Simulation summary

| compound | symmetry | system | method | remark | work function Φ [eV] |
|---|---|---|---|---|---|
| SrAg5In(100) surface | I-4m2, no. 119 | 10.8 Å slab | r²SCAN+D4 | - | 3.99 |
| SrMg2PtGa(100) surface | I4mm, no. 107 | 6.6 Å slab | HSE06 | - | 3.31 |
| OsO2Cl2 | - | sheet | LDA | - | 7.12 |
| TiPtSi2(100) surface | Pmn2_1, no. 31 | 8.0 Å slab | HSE06 | - | 4.40 |
| Sc4Ru3Si | P4/mmm | (110) surface, 9.1 Å film | HSE06 | - | 4.09 |
| LaIr4B4(001) surface | P4_2/n, no. 86 | 7.9 Å slab | PBEsol | - | 4.44 |
| La4AsTe3 | R-3m | (10-10) surface, 5.1 Å film | rev-vdW-DF2 | - | 3.26 |
| RuIr3(110) surface | P4/mmm, no. 123 | 9.5 Å slab | LDA | - | 5.27 |
| SrNiGe2(100) surface | Cmmm, no. 65 | 8.3 Å slab | r2SCAN | doubtful: the cells may differ in a second way, such as a distortion that only some of them made, so their differences needn't come from the stated change | 3.63 |
| BaPdIn(10-10) surface | P-62m, no. 189 | 6.7 Å slab | HISS | - | 2.21 |
| Pd6Ga8Al(10-11) surface | R-3, no. 148 | 11.7 Å slab | HSE06 | - | 4.33 |
| Sc2Cu2Sn(110) surface | Cmmm, no. 65 | 11.8 Å slab | PBEsol | - | 3.42 |
| TiTaSn | - | (001) film, about 7 Å thick, with Pb for the outermost Sn | PBEsol | - | 3.99 |
| ScAl2(10-10) surface | P6_3/mmc, no. 194 | 9.2 Å slab | r2SCAN | - | 3.68 |
| Zr6C2O(010) surface | Pnnm, no. 58 | 11.3 Å slab | HSE06 | - | 2.81 |
| Pd6CuZn2 | Fmmm | (100) surface, 6.0 Å film | HSEsol | - | 5.00 |
| Ti2Ta2Zn(100) surface | Fmmm, no. 69 | 6.9 Å slab | r²SCAN+SOC | - | 3.95 |
| Mn3Ge | Pm-3m | (311) surface, 6.5 Å film | HSE06 | doubtful | 4.04 |
| Ge3Se4 | C2/m | (010) surface, 9.3 Å film | MGGAC | - | 5.24 |
| CoCuAl(100) surface | P2_1/m, no. 11 | 7.7 Å slab | HSE03 | - | 4.49 |
| FeCo2Se4(001) surface | C2/m, no. 12 | 5.3 Å slab | PBEsol | - | 5.07 |
| Ti4SiC2Sb(11-20) surface | P-6m2, no. 187 | 7.8 Å slab | r²SCAN+SOC | - | 3.79 |
| YPdNiIn | - | (110)-oriented film, ca. 9 Å thick | HSE06 | - | 3.36 |
| AuBi2As | - | (11-20)-oriented film, thickness: approx. 10 Å, indexing: ordered cell, substitution: Ni for outermost Au | PBEsol | - | 4.37 |
| V4FeGe3(100) surface | I4/mcm, no. 140 | 9.4 Å slab | r²SCAN+rVV10 | doubtful | 4.60 |
| Zr3NiCu2Al3(10-10) surface | P-62m, no. 189 | 22.5 Å slab | HSE06 | - | 3.27 |
| Pd4Cu5(100) surface | I4/mmm, no. 139 | 8.0 Å slab | HSE06 | - | 4.62 |
| WTi2VC4 | R3m | (11-20) surface, 4.5 Å film | r²SCAN+SOC | - | 4.22 |
| Ta3Si(110) surface | I-4, no. 82 | 14.4 Å slab | optB88-vdW | - | 4.19 |
| ZnIr2Sn2 | P-3m1 | (11-20) surface, 8.7 Å film | HSE06 | - | 4.67 |
| Sr4Cu2Al3(110) surface | C2/m, no. 12 | 7.8 Å slab | PBEsol | - | 2.49 |
| ScS | P63/mmc | (10-10) surface, 12.3 Å film | SCAN+rVV10 | - | 3.68 |